Relaxed structures from a DFT study of an As vacancy near the interface of Al2O3 on As-terminated In0.5Ga0.5As(001)

They can include metastable forms and reference structures, such as a clean host or a free molecule. Learned potentials proposed many of the starting structures, and made any amorphous part.

A periodic cell (Al58As55Ga24H4In24O81, net moment 1 μB), relaxed in HSE06:
246
Lattice="11.849 0 0 0 11.7451 0 -0.5169 -0.4714 31.2563" pbc="T T T"
As 0.928 0.7 0.232
As 7.96 2.071 0.248
As 4.149 4.696 0.219
As 8.114 7.717 0.276
As 10.625 4.775 0.406
H 5.25 5.717 0.458
As 0.627 6.449 0.512
As 3.458 9.298 0.632
As 9.592 9.663 0.657
In 5.785 8.687 1.55
In 11.794 2.709 1.569
Ga 2.646 11.417 1.606
In 5.712 2.885 1.676
Ga 8.516 11.715 1.741
Ga 2.605 5.674 1.898
Ga 8.992 5.884 1.863
In 11.673 8.555 1.895
As 4.107 1.245 3.018
As 10.082 1.333 3.111
As 7.371 4.356 3.113
As 4.183 7.143 3.172
As 7.247 10.126 3.205
As 1.406 4.064 3.296
As 1.386 10.072 3.302
As 10.126 7.224 3.523
Ga 8.683 2.771 4.573
In 5.647 11.592 4.644
Ga 2.831 2.656 4.672
In 5.699 5.657 4.681
Ga 2.802 8.572 4.67
In 11.577 11.553 4.659
In 11.712 5.581 4.777
Ga 8.636 8.692 4.767
As 1.406 1.214 6.129
As 7.317 1.293 6.07
As 4.129 10.066 6.148
As 4.166 4.13 6.153
As 10.036 4.146 6.162
As 1.455 7.109 6.168
As 7.275 7.153 6.158
As 10.042 10.11 6.199
In 5.744 2.68 7.631
In 11.67 2.685 7.618
Ga 2.795 5.614 7.6
Ga 8.678 5.673 7.578
In 11.671 8.585 7.603
Ga 2.747 11.492 7.617
Ga 8.668 11.592 7.585
In 5.7 8.597 7.655
As 4.138 1.2 9.084
As 10.052 1.236 9.089
As 1.442 4.152 9.077
As 7.312 4.21 9.059
As 4.136 7.054 9.097
As 10.064 7.106 9.06
As 1.409 10.025 9.108
As 7.319 10.114 9.051
Ga 8.65 2.721 10.488
In 11.67 5.613 10.509
Ga 8.709 8.649 10.47
Ga 2.813 2.68 10.563
In 5.691 5.572 10.595
Ga 2.761 8.498 10.557
In 5.722 11.5 10.589
In 11.663 11.513 10.558
As 7.256 7.205 11.921
As 1.38 1.289 12.007
As 7.292 1.319 12.017
As 10.095 4.069 11.984
As 1.407 7.004 12.035
As 4.179 9.929 11.992
As 10.079 10.028 12.004
As 4.239 4.018 12.15
Ga 8.941 5.901 13.03
Ga 2.793 11.475 13.3
Ga 8.766 -0.131 13.41
Ga 5.733 2.529 13.513
Ga 2.735 5.479 13.523
In -0.188 8.512 13.482
In -0.197 2.662 13.64
In 5.738 8.554 13.64
As 4.197 1.111 14.786
As 1.404 10.125 14.775
As 9.957 6.987 14.893
As 7.395 10.212 14.86
As 4.117 6.889 14.954
As 9.931 1.309 15.055
As 1.353 4.136 15.163
In 7.669 3.059 15.767
Ga 2.874 8.717 16.207
Ga 8.75 8.702 16.247
Ga 2.718 2.343 16.361
In 5.879 5.517 16.491
In -0.21 11.461 16.499
In 5.696 11.466 16.485
In 11.489 5.649 16.602
As 0.73 7.911 17.425
As 6.626 7.896 17.485
H 8.52 0.617 17.646
As 2.021 0.412 17.702
As 4.452 3.473 17.701
As 4.655 9.437 17.785
As 10.607 9.387 17.817
As 7.26 1.425 17.861
As 9.954 4.485 18.363
H 1.035 7.669 18.889
Al 3.024 4.028 19.479
O 9.681 -0.181 19.72
Al 4.642 1.958 19.755
O 1.441 4.72 19.826
O 4.707 0.282 19.919
Al -0.152 3.833 19.92
O 6.929 5.983 19.878
Al 6.962 7.908 19.909
Al 1.626 1.089 20.011
O 0.075 2.042 19.963
Al 8.708 5.802 19.999
O 6.989 9.693 20.123
O 2.929 2.412 20.313
O 8.801 7.582 20.419
Al 10.481 1.115 20.479
Al 7.506 1.841 20.473
O 9.213 2.392 20.535
O 3.855 5.263 20.534
Al 8.401 10.732 20.477
O 5.99 2.799 20.642
Al 5.728 10.894 20.653
Al 5.503 5.842 20.895
O 7.207 0.191 21.04
Al 2.17 5.918 21.069
O 5.481 7.613 21.1
O 1.168 -0.076 21.231
O 2.654 7.601 21.415
O 8.784 5.031 21.635
O 0.419 6.438 21.632
O 11.204 3.871 21.688
Al 9.861 8.322 21.684
O -0.283 8.946 21.834
O 9.17 9.955 21.865
Al 9.355 3.395 22.018
Al 4.157 8.417 22.011
O 4.747 10.155 22.003
O 10.557 0.818 22.27
Al 0.662 10.472 22.343
Al 6.037 3.35 22.395
O 6.245 5.161 22.401
Al 1.097 7.919 22.397
O 7.713 2.556 22.457
O 2.051 4.874 22.549
O 4.369 2.825 22.702
Al 0.242 5.045 22.672
Al 7.932 5.952 22.93
Al 2.765 3.366 22.989
O 9.279 7.242 22.999
O 1.941 9.467 23.032
Al 9.747 10.96 23.196
Al 11.431 1.968 23.316
O 1.254 2.567 23.365
Al 4.792 11.066 23.592
O 5.893 0.807 23.744
O 10.023 3.027 23.698
O 4.114 7.797 23.715
O 11.415 10.78 23.8
O 8.473 0.126 23.982
Al 7.457 1.594 23.984
O 1.239 7.368 24.104
O 3.537 0.584 24.16
O 7.086 7.107 24.23
O 6.243 3.163 24.315
Al 4.649 2.01 24.421
O 8.331 4.927 24.397
O -0.382 5.205 24.352
O 6.129 10.08 24.367
O 9.036 9.528 24.509
Al 8.799 7.805 24.624
Al 2.585 8.644 24.565
O 3.172 3.379 24.78
Al 5.393 7.233 24.78
Al 9.959 4.341 24.913
O 3.77 10.031 24.856
Al 7.709 10.552 24.935
O -0.027 1.452 24.984
Al 6.693 4.678 25.096
Al 1.506 2.438 25.289
O 5.115 5.519 25.263
Al 0.81 6.175 25.347
Al -0.123 -0.233 25.373
Al 3.027 -0.241 25.692
O 7.909 1.699 25.81
Al 3.614 4.693 25.898
O 1.355 10.784 25.926
O 2.456 5.948 25.983
O 9.578 7.071 25.959
Al 5.33 9.898 25.985
O 2.445 1.331 26.343
O 4.942 2.041 26.259
O 0.937 3.695 26.331
O 5.331 8.137 26.315
O 2.238 8.486 26.324
O 10.349 0.101 26.483
O 9.855 3.506 26.462
Al 9.53 1.715 26.598
O 7.123 10.304 26.579
Al 6.566 2.382 26.747
O 6.815 4.15 26.752
O 0.293 6.773 26.939
O 4.425 11.149 26.888
Al 10.576 7.618 27.264
O 11.154 9.306 27.285
Al 1.144 9.606 27.341
O 3.521 3.905 27.513
Al 2.148 7.042 27.494
Al 3.513 2.085 27.554
Al 1.105 3.686 28.049
Al 5.215 7.66 28.049
Al 10.653 10.889 27.989
Al 7.711 10.06 28.237
Al 9.696 3.745 28.315
O 3.84 6.567 28.263
O 9.388 1.969 28.373
O 6.912 2.071 28.418
Al 6.763 4.886 28.351
O 6.593 6.621 28.427
O 8.407 8.502 28.384
O 0.497 11.175 28.378
Al 4.771 11.258 28.646
O 1.874 2.172 28.682
O 11.347 4.146 28.725
O 1.683 5.337 28.745
O 1.79 8.502 28.663
O 9.068 11.153 28.71
O 8.469 4.955 28.762
O 10.339 6.805 28.849
O 4.722 9.194 28.792
O 4.476 1.375 28.902
Al 3.619 4.94 29.018
O 6.568 11.211 28.998
Al 8.437 6.895 29.099
Al 8.008 0.841 29.188
O 5.449 4.143 29.248
O 3.011 11.077 29.225
Al -0.086 5.783 29.346
Al 1.579 0.489 29.372
Al 3.082 9.312 29.593
Al 5.69 2.395 29.693
H 9.49 9.407 30.484

A periodic cell (Al58As55Ga24H4In24O81, charge -1), relaxed in HSE06:
246
Lattice="11.849 0 0 0 11.7451 0 -0.5169 -0.4714 31.2563" pbc="T T T"
As 0.933 0.689 0.214
As 7.955 2.042 0.245
As 4.14 4.658 0.188
As 8.115 7.697 0.265
As 10.631 4.745 0.379
H 5.242 5.679 0.423
As 0.634 6.422 0.493
As 3.451 9.278 0.62
As 9.595 9.639 0.654
In 11.79 2.686 1.571
In 5.773 8.665 1.559
Ga 2.64 11.397 1.603
In 5.704 2.862 1.684
Ga 8.514 11.688 1.748
Ga 8.993 5.852 1.845
Ga 2.607 5.641 1.888
In 11.674 8.526 1.895
As 4.1 1.219 3.017
As 10.081 1.308 3.11
As 7.374 4.329 3.106
As 4.174 7.114 3.167
As 7.243 10.102 3.206
As 1.402 4.045 3.293
As 1.38 10.052 3.298
As 10.125 7.189 3.512
Ga 8.681 2.738 4.589
Ga 2.828 2.638 4.68
In 5.699 5.632 4.679
Ga 2.794 8.552 4.678
In 11.572 11.53 4.673
In 5.645 11.575 4.658
In 11.709 5.558 4.795
Ga 8.634 8.656 4.771
As 1.396 1.204 6.129
As 7.315 1.262 6.091
As 4.169 4.11 6.152
As 10.025 4.123 6.169
As 1.449 7.093 6.179
As 7.268 7.125 6.156
As 4.124 10.046 6.151
As 10.033 10.083 6.201
In 11.665 2.673 7.641
Ga 2.797 5.597 7.616
Ga 8.654 5.637 7.604
In 11.651 8.56 7.629
Ga 2.742 11.487 7.622
Ga 8.654 11.535 7.628
In 5.758 2.681 7.652
In 5.7 8.575 7.665
As 4.135 1.202 9.076
As 10.03 1.227 9.091
As 1.428 4.161 9.087
As 7.3 4.2 9.109
As 4.149 7.034 9.112
As 10.034 7.08 9.069
As 1.401 10.018 9.103
As 7.327 10.025 9.102
In 11.621 5.598 10.535
Ga 2.824 2.709 10.566
Ga 8.663 2.708 10.552
Ga 2.764 8.494 10.551
Ga 8.666 8.509 10.596
In 5.726 11.483 10.56
In 11.639 11.502 10.551
In 5.707 5.603 10.68
As 1.392 1.279 11.96
As 7.225 1.308 12.006
As 10.062 4.124 12.012
As 1.367 7.039 12.011
As 4.177 9.933 11.983
As 10.066 10.002 11.992
As 7.341 7.016 12.148
As 4.216 4.04 12.189
Ga 2.791 11.495 13.283
Ga 8.743 -0.143 13.354
In -0.198 2.679 13.529
Ga 2.661 5.518 13.511
In -0.18 8.555 13.508
Ga 5.743 2.593 13.611
In 5.785 8.57 13.599
Ga 8.674 5.432 13.653
As 4.135 1.153 14.743
As 1.355 10.246 14.784
As 9.95 1.313 14.941
As 10.005 7.061 14.885
As 3.905 7.161 14.892
As 7.39 10.237 14.882
As 1.278 4.189 15.134
In 7.837 3.24 15.168
Ga 8.831 8.76 16.234
Ga 2.72 2.483 16.3
Ga 2.786 8.954 16.312
In 5.737 -0.1 16.425
In -0.217 -0.161 16.506
In 11.475 5.759 16.613
In 5.057 5.943 16.847
H 8.576 0.919 17.431
As 0.716 8.021 17.511
As 6.541 8.006 17.539
As 7.319 1.759 17.555
As 2.036 0.575 17.725
As 4.488 3.541 17.676
As 10.604 9.51 17.875
As 4.682 9.68 17.867
As 9.97 4.535 18.366
H 1.037 7.806 18.977
Al 3.027 3.993 19.457
O 9.581 -0.122 19.677
O 1.448 4.722 19.792
Al -0.164 3.857 19.901
O 6.941 5.958 19.876
Al 6.941 7.888 19.934
Al 1.558 1.107 20.044
Al 7.446 1.854 20.021
O 0.004 2.047 19.958
Al 8.723 5.798 20.017
O 6.949 9.664 20.186
O 4.456 0.385 20.316
Al 10.377 1.168 20.44
O 8.776 7.584 20.441
Al 8.32 10.763 20.444
O 9.092 2.417 20.522
Al 5.597 10.861 20.534
O 2.772 2.542 20.627
O 3.865 5.206 20.559
O 6.078 2.841 20.699
O 7.085 0.261 20.767
Al 4.5 1.982 20.796
Al 5.52 5.79 20.892
Al 2.163 5.885 21.059
O 5.47 7.554 21.107
O 1.132 -0.066 21.257
O 2.647 7.569 21.407
O 0.414 6.417 21.622
O 11.198 3.847 21.676
O 8.787 5.025 21.656
Al 9.82 8.352 21.693
O -0.307 8.936 21.838
O 9.142 10.007 21.84
Al 9.327 3.369 22.035
Al 4.158 8.368 22.004
O 4.747 10.085 21.99
O 10.491 0.855 22.24
Al 0.657 10.45 22.338
O 6.259 5.163 22.427
Al 1.083 7.898 22.379
O 4.425 2.691 22.513
Al 6.194 3.363 22.456
O 2.035 4.828 22.532
O 7.8 2.61 22.674
Al 0.225 5.028 22.661
Al 2.746 3.263 22.769
Al 7.942 5.948 22.944
O 9.274 7.241 23.004
O 1.931 9.447 23.017
Al 9.76 11.039 23.125
Al 11.434 1.965 23.285
O 1.278 2.487 23.307
Al 4.81 11.02 23.554
O 5.906 0.79 23.739
O 10.086 3.048 23.711
O 4.108 7.765 23.712
O 11.402 10.807 23.767
O 8.48 0.085 24.006
Al 7.475 1.542 24.031
O 3.554 0.552 24.112
O 1.238 7.356 24.086
O 6.12 3.187 24.324
O -0.382 5.211 24.344
O 7.089 7.091 24.251
Al 4.652 1.974 24.44
O 8.32 4.911 24.416
O 6.141 10.055 24.354
Al 2.587 8.619 24.543
O 9.058 9.474 24.537
O 3.246 3.331 24.628
Al 8.811 7.766 24.645
Al 5.391 7.22 24.781
O 3.778 10.008 24.83
Al 9.963 4.344 24.921
Al 7.732 10.486 24.93
O -0.012 1.444 24.957
Al 6.676 4.673 25.104
Al 1.54 2.411 25.204
O 5.106 5.517 25.267
Al 0.821 6.159 25.325
Al -0.124 -0.234 25.353
Al 3.031 -0.269 25.655
O 7.904 1.701 25.822
Al 3.598 4.647 25.816
O 2.471 5.93 25.943
O 1.353 10.768 25.898
O 9.596 7.005 25.963
Al 5.335 9.884 25.971
O 2.47 1.321 26.279
O 4.953 1.988 26.265
O 1.006 3.684 26.254
O 5.329 8.128 26.31
O 2.243 8.471 26.301
O 10.358 0.1 26.474
O 9.867 3.495 26.467
Al 9.536 1.711 26.602
O 7.122 10.282 26.571
Al 6.561 2.368 26.77
O 6.809 4.13 26.753
O 0.312 6.752 26.922
O 4.416 11.125 26.871
Al 10.592 7.587 27.257
O 11.157 9.283 27.266
Al 1.148 9.587 27.32
Al 3.513 2.054 27.531
O 3.526 3.876 27.452
Al 2.163 7.021 27.468
Al 1.125 3.667 27.983
Al 5.215 7.644 28.041
Al 10.656 10.867 27.971
O 3.844 6.549 28.245
Al 7.715 10.038 28.227
Al 9.703 3.73 28.327
Al 6.763 4.875 28.348
O 9.389 1.954 28.374
O 6.913 2.056 28.434
O 6.596 6.609 28.418
O 8.422 8.481 28.366
O 0.501 11.152 28.354
O 1.876 2.143 28.625
O 1.796 8.482 28.639
Al 4.77 11.234 28.632
O 11.372 4.121 28.678
O 1.7 5.306 28.704
O 9.07 11.135 28.692
O 8.47 4.941 28.755
O 10.355 6.776 28.839
O 4.722 9.178 28.784
O 4.474 1.354 28.89
Al 3.625 4.91 28.973
O 6.568 11.188 28.984
Al 8.448 6.878 29.097
Al 8.008 0.819 29.194
O 5.438 4.124 29.222
O 3.009 11.057 29.206
Al -0.065 5.749 29.33
Al 1.579 0.468 29.354
Al 3.079 9.292 29.584
Al 5.676 2.376 29.703
H 9.498 9.387 30.482

A periodic cell (Al58As55Ga24H4In24O81, charge -2, net moment 1 μB), relaxed in HSE06:
246
Lattice="11.849 0 0 0 11.7451 0 -0.5169 -0.4714 31.2563" pbc="T T T"
As 0.94 0.721 0.229
As 7.967 2.075 0.246
As 4.156 4.694 0.215
As 8.119 7.717 0.266
As 10.636 4.773 0.37
H 5.254 5.717 0.457
As 0.632 6.454 0.452
As 3.475 9.32 0.638
As 9.6 9.663 0.642
In 11.8 2.723 1.564
In 5.798 8.688 1.551
Ga 2.656 11.438 1.602
Ga 8.527 -0.027 1.728
In 5.721 2.896 1.664
Ga 9.005 5.883 1.835
Ga 2.6 5.686 1.871
In 11.689 8.55 1.865
As 4.122 1.258 3.003
As 10.092 1.338 3.098
As 7.383 4.366 3.09
As 4.186 7.144 3.154
As 7.26 10.135 3.195
As 1.414 4.081 3.282
As 1.388 10.078 3.277
As 10.139 7.225 3.494
Ga 8.687 2.777 4.557
In 5.662 11.609 4.635
Ga 2.847 2.671 4.658
In 5.715 5.667 4.666
Ga 2.807 8.584 4.651
In 11.589 11.557 4.652
In 11.717 5.592 4.773
Ga 8.653 8.691 4.752
As 1.425 1.224 6.104
As 7.329 1.306 6.058
As 4.192 4.134 6.132
As 10.031 4.154 6.137
As 1.464 7.123 6.146
As 7.285 7.162 6.142
As 4.135 10.082 6.118
As 10.054 10.111 6.182
In 5.765 2.696 7.637
In 11.671 2.692 7.586
Ga 2.814 5.625 7.572
Ga 8.677 5.67 7.582
In 5.713 8.627 7.634
In 11.675 8.584 7.605
Ga 2.766 11.504 7.61
Ga 8.681 11.593 7.577
As 1.43 4.18 9.013
As 10.066 7.103 9.046
As 7.338 10.117 9.038
As 4.16 1.208 9.077
As 10.079 1.233 9.057
As 7.326 4.212 9.075
As 4.144 7.087 9.052
As 1.419 10.04 9.086
Ga 2.764 2.695 10.498
Ga 8.728 2.736 10.498
In -0.174 5.616 10.508
Ga 2.775 8.519 10.543
Ga 8.702 8.623 10.488
In 5.714 5.654 10.58
In -0.175 11.513 10.565
In 5.767 11.517 10.598
As 1.4 1.293 11.992
As 7.416 1.278 12.003
As 4.105 4.14 12.015
As 10.166 4.08 11.962
As 1.386 7.056 12.008
As 7.331 7.164 11.95
As 4.208 9.938 11.976
As 10.097 10.006 11.985
Ga 8.735 5.589 13.253
Ga 2.796 11.462 13.292
Ga 8.873 -0.158 13.472
In 5.671 2.593 13.466
Ga 2.654 5.519 13.518
In -0.196 8.52 13.518
In 5.758 8.516 13.605
In 11.592 2.576 13.651
Ga 7.147 4.524 14.773
As 9.97 6.981 14.845
As 1.408 10.15 14.782
As 7.41 10.168 14.839
As 4.127 1.067 14.853
As 4.034 6.957 14.941
As 1.288 4.124 15.137
As 9.932 1.267 15.153
Ga 8.779 8.661 16.241
Ga 2.845 8.766 16.222
Ga 2.61 2.326 16.366
In -0.198 11.474 16.493
In 5.75 11.459 16.451
In 5.599 5.599 16.638
In 11.436 5.657 16.607
H 7.421 2.495 17.232
As 0.731 7.903 17.431
As 6.571 7.913 17.518
As 4.236 3.546 17.736
As 2.02 0.437 17.803
As 10.624 9.388 17.821
As 4.635 9.492 17.8
As 7.38 1.193 17.995
As 9.947 4.485 18.409
H 1.062 7.673 18.891
Al 5.324 1.882 19.191
Al 2.985 3.874 19.67
O 9.668 -0.257 19.812
O 1.424 4.72 19.837
O 4.728 0.432 19.92
Al -0.157 3.806 19.943
O 6.914 5.986 19.911
Al 6.919 7.909 19.936
O 0.011 1.999 19.971
Al 8.698 5.804 20.018
Al 1.578 1.088 20.131
O 6.926 9.698 20.163
Al 10.464 1.061 20.517
O 8.764 7.589 20.46
Al 8.351 10.7 20.543
Al 7.563 1.816 20.624
O 9.241 2.367 20.588
O 6.108 2.866 20.577
O 3.854 5.19 20.612
Al 5.655 10.943 20.648
O 2.565 2.503 20.77
Al 5.491 5.816 20.928
O 7.175 0.167 21.127
Al 2.156 5.877 21.1
O 5.447 7.592 21.13
O 1.118 -0.13 21.296
O 2.631 7.565 21.465
O 11.209 3.821 21.729
O 8.784 5.02 21.656
O 0.409 6.395 21.686
Al 9.835 8.307 21.724
O -0.31 8.898 21.913
O 9.133 9.928 21.935
Al 9.373 3.394 22.04
Al 4.13 8.405 22.031
O 4.68 10.168 21.997
O 10.531 0.785 22.321
Al 6.024 3.334 22.357
O 6.252 5.148 22.433
Al 0.633 10.417 22.409
O 7.701 2.521 22.475
Al 2.689 3.093 22.493
O 2.042 4.75 22.53
Al 1.072 7.852 22.477
O 4.393 2.793 22.705
Al 0.269 4.986 22.702
Al 7.928 5.941 22.942
O 9.273 7.221 23.033
O 1.897 9.405 23.105
Al 9.737 10.967 23.23
Al 11.416 1.948 23.346
O 1.264 2.466 23.352
Al 4.762 11.062 23.601
O 9.994 2.995 23.722
O 4.112 7.789 23.741
O 5.862 0.782 23.812
O 11.402 10.785 23.86
O 8.44 0.108 24.006
Al 7.421 1.58 24.016
O 3.5 0.572 24.154
O 1.26 7.255 24.174
O 6.253 3.139 24.332
O 7.085 7.1 24.254
Al 4.59 2.044 24.413
O 8.331 4.919 24.41
O -0.391 5.151 24.366
O 6.097 10.037 24.359
Al 2.579 8.584 24.604
O 9.016 9.509 24.567
Al 8.79 7.788 24.65
O 3.21 3.33 24.802
Al 5.395 7.223 24.797
Al 9.947 4.321 24.916
O 3.743 10.02 24.874
Al 7.67 10.528 24.931
O -0.042 1.515 25.051
Al 6.692 4.661 25.086
Al 1.582 2.496 25.22
O 5.133 5.511 25.271
Al -0.111 -0.183 25.405
Al 0.868 5.979 25.419
Al 3.005 -0.234 25.692
O 7.922 1.694 25.832
Al 3.634 4.656 25.865
O 2.548 5.974 26.031
O 9.577 7.047 25.98
Al 5.295 9.893 25.984
O 1.344 10.797 25.964
O 2.423 1.346 26.343
O 4.946 2.018 26.279
O 1.002 3.83 26.25
O 5.317 8.133 26.332
O 2.226 8.495 26.36
O 10.346 0.094 26.502
O 9.867 3.504 26.473
Al 9.545 1.715 26.602
O 7.078 10.319 26.581
Al 6.567 2.379 26.739
O 6.823 4.144 26.75
O 4.399 11.152 26.895
O 0.321 6.695 26.992
Al 10.619 7.588 27.239
O 11.159 9.281 27.3
Al 1.142 9.612 27.364
Al 3.526 2.084 27.529
O 3.523 3.903 27.522
Al 2.19 7.05 27.513
Al 1.149 3.717 27.998
Al 10.635 10.865 27.99
Al 5.235 7.67 28.068
Al 7.672 10.084 28.236
Al 9.713 3.749 28.32
Al 6.777 4.875 28.345
O 3.862 6.592 28.324
O 9.399 1.974 28.384
O 6.914 2.085 28.421
O 6.604 6.61 28.422
O 8.339 8.527 28.415
O 0.472 11.164 28.401
Al 4.757 11.273 28.644
O 1.846 2.183 28.652
O -0.472 4.17 28.667
O 1.723 5.336 28.749
O 1.789 8.501 28.689
O 9.05 11.157 28.705
O 8.481 4.956 28.759
O 10.327 6.826 28.835
O 4.729 9.21 28.803
O 4.461 1.386 28.912
Al 3.64 4.942 29.018
O 6.55 11.242 29.006
Al 8.431 6.906 29.08
Al 8.013 0.858 29.185
O 2.995 11.084 29.219
O 5.459 4.149 29.252
Al -0.057 5.817 29.259
Al 1.565 0.504 29.354
Al 3.087 9.32 29.6
Al 5.687 2.399 29.689
H 9.487 9.402 30.466

A periodic cell (Al58As55Ga24H4In24O81, charge -2, net moment 1 μB), relaxed in HSE06:
246
Lattice="11.849 0 0 0 11.7451 0 -0.5169 -0.4714 31.2563" pbc="T T T"
As 0.95 0.696 0.225
As 7.964 2.055 0.243
As 4.151 4.669 0.205
As 8.121 7.693 0.272
As 10.629 4.733 0.379
H 5.25 5.688 0.46
As 0.625 6.415 0.48
As 3.469 9.284 0.625
As 9.6 9.637 0.659
In 11.794 2.682 1.579
In 5.787 8.657 1.563
Ga 2.651 11.396 1.611
In 5.715 2.856 1.676
Ga 8.52 11.688 1.744
Ga 8.998 5.844 1.848
Ga 2.601 5.641 1.887
In 11.68 8.513 1.893
As 4.115 1.213 3.023
As 10.087 1.297 3.118
As 7.378 4.32 3.112
As 4.18 7.105 3.171
As 7.255 10.095 3.212
As 1.409 4.038 3.3
As 1.387 10.039 3.299
As 10.132 7.178 3.516
Ga 8.685 2.727 4.593
Ga 2.836 2.623 4.683
In 5.702 5.618 4.687
Ga 2.8 8.537 4.681
In 11.579 11.511 4.677
In 5.652 11.559 4.663
In 11.712 5.544 4.8
Ga 8.642 8.641 4.778
As 1.41 1.179 6.134
As 7.325 1.245 6.093
As 4.178 4.087 6.161
As 10.037 4.102 6.176
As 1.459 7.072 6.184
As 7.281 7.102 6.166
As 4.134 10.023 6.156
As 10.047 10.058 6.208
In 11.675 2.643 7.649
Ga 2.8 5.568 7.624
Ga 8.674 5.615 7.617
In 11.665 8.533 7.642
Ga 2.753 11.455 7.635
Ga 8.668 11.518 7.624
In 5.761 2.647 7.663
In 5.704 8.546 7.674
As 4.149 1.157 9.092
As 10.051 1.186 9.098
As 1.441 4.12 9.097
As 7.317 4.166 9.107
As 4.147 7.005 9.115
As 10.064 7.044 9.092
As 1.416 9.982 9.12
As 7.34 10.009 9.086
Ga 8.669 2.662 10.55
Ga 2.83 2.656 10.583
In 11.656 5.559 10.574
Ga 2.767 8.45 10.585
Ga 8.694 8.519 10.577
In 5.744 11.435 10.584
In 11.657 11.462 10.578
In 5.703 5.556 10.665
As 1.4 1.236 11.994
As 7.264 1.25 12.009
As 10.101 4.031 12.022
As 4.194 9.882 11.999
As 10.081 9.973 12.022
As 1.408 6.973 12.069
As 7.316 7.044 12.075
As 4.235 3.983 12.177
Ga 2.801 11.432 13.31
Ga 8.785 -0.145 13.417
Ga 8.7 5.486 13.454
In -0.195 8.476 13.531
Ga 5.788 2.539 13.562
In -0.181 2.604 13.622
Ga 2.757 5.467 13.578
In 5.756 8.5 13.649
As 4.172 1.107 14.744
As 1.413 10.11 14.792
As 9.951 6.982 14.908
As 7.416 10.184 14.862
As 4.107 6.918 15.033
As 9.943 1.304 15.051
As 1.34 4.111 15.18
In 7.496 3.443 15.417
Ga 8.776 8.699 16.295
Ga 2.886 8.763 16.264
In 5.738 -0.207 16.417
Ga 2.722 2.32 16.365
In 5.978 5.637 16.535
In -0.208 11.474 16.473
In 11.48 5.679 16.603
H 8.565 0.901 17.436
As 0.749 7.926 17.471
As 6.595 8.006 17.543
As 7.269 1.661 17.616
As 2.021 0.418 17.747
As 4.42 3.464 17.752
As 4.667 9.588 17.824
As 10.638 9.416 17.852
As 9.941 4.525 18.376
H 1.051 7.679 18.937
Al 2.972 4.093 19.442
O 9.599 -0.123 19.672
Al 4.6 2.058 19.846
O 1.399 4.773 19.797
Al -0.189 3.862 19.91
O 6.929 6.003 19.894
Al 6.943 7.93 19.939
O 4.572 0.388 20.044
Al 1.561 1.084 20.033
O 0.027 2.052 19.955
Al 8.711 5.828 20.016
Al 7.48 1.86 20.118
O 6.945 9.71 20.194
Al 10.404 1.159 20.444
O 8.78 7.613 20.446
O 9.136 2.425 20.518
O 3.84 5.286 20.521
Al 8.345 10.776 20.464
O 2.817 2.549 20.584
O 6.048 2.853 20.611
Al 5.649 10.935 20.603
O 7.141 0.278 20.881
Al 5.501 5.84 20.903
Al 2.153 5.936 21.075
O 5.466 7.608 21.125
O 1.149 -0.076 21.263
O 2.637 7.614 21.448
O 8.795 5.045 21.649
O 11.199 3.841 21.69
O 0.418 6.431 21.669
Al 9.83 8.364 21.703
O -0.304 8.944 21.878
O 9.162 10.02 21.85
Al 9.304 3.38 22.033
Al 4.153 8.426 22.022
O 4.715 10.171 21.994
O 10.517 0.853 22.235
Al 2.742 3.153 22.434
Al 6.093 3.34 22.39
O 6.251 5.165 22.411
Al 1.075 7.905 22.447
Al 0.651 10.465 22.368
O 2.054 4.779 22.464
O 7.74 2.616 22.585
O 4.423 2.798 22.653
Al 0.264 5.005 22.664
Al 7.935 5.959 22.935
O 9.268 7.263 23.007
O 1.905 9.457 23.078
O 1.315 2.487 23.234
Al 9.749 11.049 23.158
Al 11.457 1.994 23.256
Al 4.783 11.086 23.581
O 10.051 3.027 23.697
O 4.117 7.808 23.728
O 5.878 0.814 23.778
O 11.402 10.844 23.795
O 8.455 0.138 23.984
Al 7.435 1.607 24.02
O 3.518 0.594 24.136
O 1.266 7.319 24.137
O 7.088 7.114 24.245
O -0.369 5.187 24.338
O 6.118 10.073 24.346
Al 4.602 2.066 24.404
O 6.203 3.176 24.36
O 8.34 4.938 24.408
O 9.031 9.529 24.516
Al 8.798 7.813 24.634
Al 2.59 8.631 24.58
O 3.223 3.353 24.755
Al 5.396 7.241 24.79
O 0.033 1.521 24.941
Al 9.969 4.334 24.895
O 3.764 10.044 24.852
Al 7.699 10.547 24.909
Al 6.696 4.69 25.095
Al 1.61 2.498 25.172
O 5.131 5.537 25.276
Al -0.088 -0.151 25.352
Al 0.86 6.07 25.369
Al 3.021 -0.219 25.675
O 7.911 1.71 25.83
Al 3.626 4.67 25.848
O 1.351 10.805 25.922
O 2.525 5.979 25.997
O 9.58 7.081 25.969
Al 5.319 9.914 25.969
O 1.005 3.784 26.234
O 2.436 1.355 26.32
O 4.94 2.024 26.275
O 5.329 8.156 26.321
O 2.245 8.512 26.337
O 10.387 0.154 26.469
O 9.873 3.52 26.457
Al 9.531 1.74 26.6
O 7.11 10.324 26.561
Al 6.556 2.4 26.738
O 6.827 4.163 26.755
O 0.322 6.745 26.941
O 4.412 11.157 26.885
Al 10.618 7.613 27.239
O 11.162 9.31 27.278
Al 1.149 9.628 27.337
Al 3.522 2.092 27.525
O 3.521 3.915 27.503
Al 2.18 7.061 27.49
Al 1.144 3.716 27.973
Al 10.657 10.903 27.957
Al 5.231 7.681 28.054
Al 7.699 10.088 28.217
Al 9.713 3.766 28.31
Al 6.776 4.896 28.349
O 3.857 6.597 28.295
O 9.39 1.994 28.376
O 6.908 2.096 28.418
O 6.605 6.631 28.42
O 8.374 8.532 28.408
O 0.494 11.185 28.374
O 1.858 2.189 28.644
Al 4.766 11.275 28.637
O -0.471 4.169 28.662
O 1.71 5.35 28.726
O 1.79 8.516 28.665
O 9.067 11.178 28.667
O 8.485 4.974 28.756
O 10.351 6.827 28.831
O 4.731 9.216 28.798
O 4.464 1.39 28.904
Al 3.633 4.951 29.002
O 6.565 11.239 28.984
Al 8.444 6.914 29.083
Al 8.007 0.863 29.173
O 5.455 4.162 29.245
O 3.007 11.089 29.221
Al -0.057 5.8 29.296
Al 1.579 0.51 29.352
Al 3.086 9.323 29.592
Al 5.681 2.409 29.689
H 9.496 9.388 30.486
